First-principles data

DFT (PBEsol) run on amorphous SiO2 surface with 4.1 OH groups per nm², band of the rock of CH3 bonded to N (mixed with the rock of CH3 bonded to C; rock of CH2 bonded to C and N; the higher in wavenumber of 2 such; one mode per cell) at the reacting site after the step (O)2Hf(NEtMe)2* + H2O → (O)2Hf(NEtMe)(OH)* + HNEtMe (earlier: Hf(NEtMe)4 binds at O-H and loses NEtMe as HNEtMe, then the grafted group loses NEtMe as HNEtMe to another O-H), lateral cell size 1.5 nm² (remark: such values missed their lab check in r2SCAN+rVV10; one small patch, and a learned potential made the glass; the product may have lower forms) finished: harmonic frequency = 1189 cm^-1